Calculated properties

| compound | case | functional | remark | result |
|---|---|---|---|---|
| a-InGaZnO4 (cooling rate 3 K/ps) | O atom (bonded to 1 In, 1 Ga and 2 Zn; 2.81 Å from the defect) at an O vacancy (charge +2; the missing O was bonded to 1 In and 2 Ga; nearest metals Ga at 2.4 Å, Zn at 2.7 Å, Ga at 2.7 Å, In at 2.8 Å and Zn at 2.8 Å) | r²SCAN | such values missed their lab check; a learned potential made the glass | ¹⁷O quadrupolar coupling constant C_Q -2.84 MHz; quadrupolar asymmetry 0.49 |
| Br/Si(001)-(2×1) | reaction H2(g) + Br* → H* + HBr(g) (exchange with a surface group; the two bonds swap partners) at a surface Si atom, 2.36 nm² cell | transition-state theory on ωB97M-V//r²SCAN+rVV10 | not checked against measurements | log10 of the rate in s⁻¹ per unoccupied site for gas-phase reactant at 1 Torr crossing the barrier at 400 °C -11.7; log10 of the rate in s⁻¹ per unoccupied site for gas-phase reactant at 1 Torr crossing the barrier at 600 °C -8.1; log10 of the rate in s⁻¹ per unoccupied site for gas-phase reactant at 1 Torr crossing the barrier at 800 °C -5.8; log10 of the rate in s⁻¹ per unoccupied site for gas-phase reactant at 1 Torr crossing the barrier at 1000 °C -4.2 |